Simulation summary

* K3Ca2PtO6 in C2/m: r2SCAN saturation magnetization 0.066 T, spin polarization at the Fermi level -100 %
* orthorhombic AlGa2Ni8 in Immm, #71: r2SCAN saturation magnetization 0.18 T, spin polarization at the Fermi level -56 %
* orthorhombic AlFe2Zr2 in Cmmm, #65: r2SCAN saturation magnetization 0.44 T, spin polarization at the Fermi level -12 %
* Sr2ScTiO6 in C2/m: r2SCAN saturation magnetization 0.091 T, spin polarization at the Fermi level -98 %
* monoclinic CeCuMgS3 in P21/m, #11: r2SCAN saturation magnetization 0.098 T
* tetragonal Fe3Ru in P4/mmm, #123: r2SCAN saturation magnetization 2.08 T, spin polarization at the Fermi level 40 %
* monoclinic La3NiPt in C2/m, #12: r2SCAN saturation magnetization 0.037 T, spin polarization at the Fermi level -3 %
* Pu2NI3 in C2/m: r2SCAN+rVV10 saturation magnetization 0.62 T
* triclinic CsPuS4Si in P-1, #2: r2SCAN+rVV10 saturation magnetization 0.31 T
* spinel CuS4Ti2: r2SCAN saturation magnetization 0.071 T, spin polarization at the Fermi level 55 %
* cubic Laves phase GdNi2: r2SCAN saturation magnetization 1.80 T, spin polarization at the Fermi level 19 %; vs expt.: saturation magnetisation 1.696 T (MgCu2 type, 0 K)
* orthorhombic Hf4MnRu3 in Pmmm, #47: r2SCAN saturation magnetization 0.007 T, spin polarization at the Fermi level -20 %
* triclinic C20H16Br2CuN8S2 in P-1, #2: r2SCAN+rVV10 saturation magnetization 0.021 T
* triclinic Ca2CrO6W in P-1, #2: r2SCAN+U saturation magnetization 0.20 T
* K2LaCdF8 in Pmmm: r2SCAN saturation magnetization 0.059 T
* tetragonal AuFePt4 in P4/mmm, #123: r2SCAN saturation magnetization 0.54 T, spin polarization at the Fermi level -27 %
* cubic Fe4RuW in F-43m, #216: r2SCAN saturation magnetization 1.54 T, spin polarization at the Fermi level -51 %
* triclinic AmClMnO6Se2 in P-1, #2: r2SCAN+U saturation magnetization 0.72 T
* orthorhombic RhTi2 in Cmcm, #63: r2SCAN saturation magnetization 0.071 T, spin polarization at the Fermi level -11 %
* cubic Ba2O6SbSr in Fm-3m, #225: r2SCAN saturation magnetization 0.071 T, spin polarization at the Fermi level -100 %
* monoclinic Ba2Ir3NiO12 in C2/m, #12: r2SCAN+U saturation magnetization 0.030 T, spin polarization at the Fermi level 15 %
* hexagonal LuRu2 in P63/mmc, #194: r2SCAN saturation magnetization 0.048 T, spin polarization at the Fermi level -11 %
* triclinic KMn(HSO4)(SO4)·2H2O in P1, #1: r2SCAN+U saturation magnetization 0.27 T
* NiZr4(PO4)6 in Pc: r2SCAN+U saturation magnetization 0.047 T